Computed values

1. GeTi (space group Cmcm): r²SCAN+rVV10 crystal density 6.32 g/cm3, formation energy with respect to competing phases 33 meV per atom, cohesive energy (E_coh) 5.14 eV per atom, electronic density of states at the Fermi level N(E_F) 0.43 per eV per atom; vs lab value: GeTi (orthorhombic, Pmm2): density = 5.86 g/cm³
2. cubic O2Sn (space group Pa-3): derived from HSE06, and from the study of doping limits (r²SCAN, against HSE06's band edges) doping-limit window width 3.69 eV
3. PdSiSr (space group P213): RPBE (remark: −1.80 eV on another face) S adsorption energy (RPBE) -2.134 eV
4. CaO6Pt3 (space group Cmmm): HSE06 with spin-orbit coupling where it matters, over all directions electron band mass 2.38 m_e
5. O6SnTi2 (space group P42/mnm): HSE06 calculated energy gap 3.28 eV
6. CaRhH2 (space group P4/mmm), (101) surface: RPBE (remark: on the CaRhH side of (101), nearest to Rh) DFT-RPBE H2 dissociation barrier starting from the gas-phase molecule 0.18 eV, DFT-RPBE transition state energy for dissociative chemisorption of H2 0.18 eV
7. C2TaZr2 (space group C2/m): r²SCAN crystal density 8.73 g/cm3, formation energy with respect to competing phases 94 meV per atom, cohesive energy (E_coh) 7.68 eV per atom, electronic density of states at the Fermi level N(E_F) 0.44 per eV per atom
8. HfMg4O16Ti5 (space group Cm): r²SCANh magnetization M 0.00 μB per atom
9. Mg6Bi2PN (space group Fm-3m): r²SCAN atomic volume 19.9 Å3/atom
10. BeTe2Zn(110) slab (space group I-42d): r²SCAN E_surf 0.37 J m-2
11. wurtzite-derived N2SiZn, atoms: as cut: DD-RSH-CAM calculated electronic band gap from the dielectric-dependent range-separated hybrid DD-RSH-CAM 5.61 eV
12. GeIr2Tb2 (space group C2/c): r²SCAN atomic volume 20.1 Å3/atom